Simulation summary

According to LAK on r²SCAN geometries, a Zn atom (bonded to 4 O; 2.99 Å from the defect) at an O vacancy holding one H (charge +1; as H on metal; the missing O was bonded to 2 In, 1 Ga and 1 Zn; nearest metals Ga at 1.7 Å, In at 2.4 Å, Zn at 2.6 Å, In at 2.8 Å and Zn at 3.2 Å) in a-InGaZnO4 (remark: such values missed their lab check; a learned potential made the glass) has a zinc-67 quadrupolar coupling C_Q of 18.0 MHz.